Simulation summary

At the DFT-r2SCAN level, the Ir$_\text{C}$ defect in TiC (space group Fm$\bar{3}$m) (element-rich limits at μ$_i$ = μ$_i$(pure element) or where a vacancy formation energy reaches zero, other compounds neglected) (remark: not checked against measurements) shows a defect formation energy of dissolved Ir, Ti-rich chemical potentials, bulk Ir reference of 5.04 eV and a defect formation energy of dissolved Ir, C-rich chemical potentials, bulk Ir reference of 5.84 eV.
At the RPBE//rev-vdW-DF2 level, Rh(cyclo[CH$_2$CH$_2$CHCHCH$_2$CHCHCH])(EtCp)* on Rh(100) (remark: the same calculation in rev-vdW-DF2 missed its lab check; a bond is so stretched that an adsorbate may be little more than its pieces) shows a formation energy E$_f$ with respect to solid rhodium and gaseous CH$_4$ and H$_2$ of 17.11 eV.
At the DFT-r2SCAN level, the metal atom (of those within 4 Å) whose 1s level changes most at an O vacancy (charge +2) in amorphous 2:3:1 indium-gallium-zinc oxide (remark: such values missed their lab check; a learned potential made the glass; some sites include a lasting rearrangement of the glass) shows an arithmetic mean of the unsigned ⁶⁷Zn quadrupole couplings C_Q (eQV_zz/h) at 4 such zinc sites of 22.8 MHz, a 4-site minimum of the magnitude of C_Q = eQV_zz/h for Zn-67 where the atom in question is Zn of 17.3 MHz, an unsigned ⁶⁷Zn QCC (C_Q), max. over 4 Zn sites of 26.7 MHz, a ⁶⁷Zn C_Q magnitude std. dev. (1σ, 4 Zn sites) of 4.1 MHz, an average magnitude of C_Q(⁷¹Ga) over 18 such Ga sites of 24.2 MHz and an absolute ⁷¹Ga C_Q (lowest of 18 sites where that metal is Ga) of 6.1 MHz.
According to r²SCAN with a full core hole, an O atom (neighbours Ga at 1.91 Å (which has 5 O), In at 2.07 Å (5 O), In at 2.12 Å (5 O); 2.42 Å from the defect) at an O vacancy (charge +2; the missing O was bonded to 3 In and 1 Zn; nearest metals In at 2.2 Å, In at 2.3 Å, In at 2.6 Å, Zn at 2.7 Å and Ga at 3.1 Å) in a-InGaZnO$_4$ (cooling rate 3 K/ps) (1 eV broadening, energies calibrated against the measured ZnO peak) (remark: not checked against measurements; a learned potential made the glass) has an absolute height of the 1st of 5 peaks in the oxygen K-edge absorption spectrum of 0.82 Mb, an O K-edge XANES peak height (absolute cross section, 2nd of 5 peaks) of 0.78 Mb, a maximum cross-section of the 3rd of 5 peaks in the O K-edge absorption spectrum of 0.79 Mb, an O K-edge absorption cross section at the 4th of 5 peaks of 0.80 Mb and an O K-edge absorption cross section at the 5th of 5 peaks of 0.39 Mb.
At the ωB97M-V/SMD//B3LYP-D4 level, the aqueous cleavage of the Si-O bond of Si(OH)$_3$-OSi(CH$_3$)$_3$ (a cluster model of a silylated oxide or low-k film) by F⁻ (associative pathway, 3 additional explicit waters, etchant concentration 1 mol/L) (remark: this method missed its lab check) shows a gas-phase electronic contribution to the activation free energy at 25 °C of -104.3 kJ/mol, a continuum solvation correction ΔΔG_solv to the free-energy barrier at 25 °C of 97.5 kJ/mol, a zero-point correction to the Gibbs free energy barrier at 25 °C of 16.9 kJ/mol, a thermal enthalpy part of the Gibbs energy barrier at 25 °C of -7.4 kJ/mol and a ΔG‡ − ΔH‡ at 25 °C (entropic term, −TΔS‡) of 72.8 kJ/mol.
According to HSE06 on r²SCAN geometries, an O atom (bonded to 3 Ga; 3.16 Å from the defect) at an O vacancy (charge 0; the missing O was bonded to 1 In and 2 Ga; nearest metals Ga at 1.4 Å, In at 2.0 Å, Ga at 2.7 Å, Ga at 2.9 Å and Ga at 3.3 Å) in amorphous ternary oxide containing indium and gallium in a mole ratio of 1 to 5 (remark: such values missed their lab check; a learned potential made the glass) has a ¹⁷O C_Q of 4.23 MHz.
According to LAK ΔSCF on r²SCAN geometries, an O atom (neighbours In at 2.17 Å (which has 5 O), In at 2.18 Å (4 O), In at 2.26 Å (6 O), In at 2.30 Å (6 O); 3.77 Å from the defect) at an O vacancy (charge 0; the missing O was bonded to 2 In and 1 Zn; nearest metals In at 1.5 Å, In at 1.9 Å, Zn at 2.1 Å, Zn at 3.6 Å and In at 3.6 Å) in amorphous In-Zn oxide (In:Zn = 2:1) (remark: not checked against measurements; a learned potential made the glass; includes a lasting rearrangement of the glass) has an O 1s BE shift vs. mean O BE of the defect-free film of -0.26 eV.
At the transition-state theory on ωB97M-V//r²SCAN+rVV10 with a CCSD(T) cluster correction level, the reaction S-H* + Si2Cl6 → S-Si(SiCl3)Cl2* + HCl (first ligand exchange; SiCl3 = trichlorosilyl) on SH/H-terminated Ge(100)-(2×1), one of each per dimer, with all SH groups on the same side of the dimer row (1.28 nm² surface cell) (remark: r2SCAN+rVV10 missed its lab check on barriers) shows a log k (base 10, s⁻¹) referenced to the adsorbed state, T = 300 °C of 3.1 and a log k (base 10, s⁻¹) referenced to the adsorbed state, T = 400 °C of 4.4.
At the binary-encounter-Bethe (BEB) theory on G0W0 levels//ωB97X-D3(BJ) level, gaseous SiCl2(NH3) (name: amminedichlorosilicon) (remark: not checked against measurements) shows a Maxwellian-averaged ionization rate coefficient at an electron temperature of 2 eV of 6.1e-16 m³/s, a Maxwellian-averaged ionization rate coefficient at an electron temperature of 3 eV of 4.3e-15 m³/s, a Maxwellian-averaged ionization rate coefficient at an electron temperature of 5 eV of 2.4e-14 m³/s and a Maxwellian-averaged ionization rate coefficient at an electron temperature of 10 eV of 1.1e-13 m³/s.
According to r²SCAN+rVV10, bilayer WSSe with the Se–Se interface (S–W–Se/Se–W–S) and AbA BcB stacking (under a normal load of 8 GPa, stacking sequence read from the bottom, uppercase = anion) (remark: not checked against measurements) has an electron transfer from the bottom layer to the top layer of 3.88 ×10¹² cm⁻².
According to r²SCAN+rVV10, a surface F atom (bonded to Al; level with the adsorbate-free surface's top heavy atom; one of 2 alike) beside reacted SiH2Cl2 (split into ClH2Si (on Al and F) and Cl (on Al)) on AlN(0001), with three F for every four top Al atoms (coverage 1.00 per nm²) (remark: the slab has an unscreened polarization field; other products may be lower) has a r(F-Al) of 1.65 Å.
According to r²SCAN+rVV10, the etch step (*Si)2(*SiH)Si• + CH3Cl(g) → (*Si)2(*SiH)SiCl + CH3(g) (the dangling bond taking Cl from CH3Cl) on (2×1) Si(100) with one hydrogen atom chemisorbed on each atom of the surface dimers (1.18 nm² surface cell) (remark: this method missed its lab check on barriers; semilocal DFT tends to lower or remove radicals' barriers) has an E(TS) − E(adsorbed reactants) of 0.29 eV, an E$_{TS}$ (relative to separated reactants) of 0.05 eV, an activation energy of the reverse reaction starting from the adsorbed products of 0.72 eV and a ΔE$_{overall}$ (maximum of later-state minus earlier-state energy, incl. desorption) of 0.29 eV.